First-principles data

Task: estimate the PBE+rVV10L result for tetragonal rutile vanadium(IV) oxide.
Answer: DOS within ~0.2 eV of EF 0.489 states/eV per atom, spin polarization near the Fermi level 90.63 % and largest atomic spin magnetic moment 1.032 μ_B

Q: What does PBE give for SnMoS4 (space group No. 10)?
A: The DOS within ~0.2 eV of EF is 0.404 states/eV per atom.

Q: What does PBE give for BaSrCu2O4 (space group No. 38) (-1.6% uniaxial strain along [100])?
A: The DOS within ~0.2 eV of EF is 0.182 states/eV per atom, the strain energy per atom is 2.181 meV atom⁻¹ and the σ (uniaxial, tension positive) is -2.261 GPa.

Q: What does PBEsol give for a free-standing 2D crystal of Zr2S3Se (on the lattice of Mo2S3Se)?
A: The DOS within ~0.2 eV of EF is 0.435 states/eV per atom.

Task: estimate the PBEsol result for NiS3 (space group No. 47).
Answer: DOS within ~0.2 eV of EF 0.487 states/eV per atom

Task: estimate the r2SCAN result for PtNiSi (space group No. 216).
Answer: DOS within ~0.2 eV of EF 0.583 states/eV per atom and ⟨vF⟩ 7.006 10⁵ m/s

Task: estimate the PBE result for FeMnB (space group No. 69).
Answer: DOS within ~0.2 eV of EF 0.955 states/eV per atom, spin polarization near the Fermi level 13.55 % and largest atomic spin magnetic moment 1.863 μ_B

Task: estimate the PBE+D3(BJ) result for TaPF (space group No. 156) (+1% uniaxial strain along [1-100]).
Answer: DOS within ~0.2 eV of EF 0.648 states/eV per atom, ⟨vF⟩ 3.740 10⁵ m/s, strain energy per atom 0.703 meV atom⁻¹ and σ (uniaxial, tension positive) 1.391 GPa